HSE06 predicts that HfZrSnS6 (Cm, #8) (remark: doubtful: it includes the strain energy of another functional's geometry) has an enthalpy of mixing ΔH_mix from the C2/m end members Zr2SnS6 and Hf2SnS6 of 0.218 meV/atom.